Simulation summary

| formula | theory | stretched C-H bond length in the TS geometry (bond breaking) [Å] | dTS(H-O), forming bond [Å] | modulus of the imaginary harmonic frequency of the transition structure on a rigid slab [1/cm] | net adsorbate charge at the transition state from Bader analysis [e] | ZPE correction to Ea,fwd [eV] |
|---|---|---|---|---|---|---|
| Langmuir–Hinshelwood step cyclo[C(CH(CH3)2)CHCC(CH3)(O)CHCH](a) + O(a) → cyclo[C(CH(CH2)(CH3))CHCC(CH3)(O)CHCH](a) + OH(a) over Ru(10-15) | rev-vdW-DF2 | 1.42 | 1.21 | 1350 | -1.85 | -0.15 |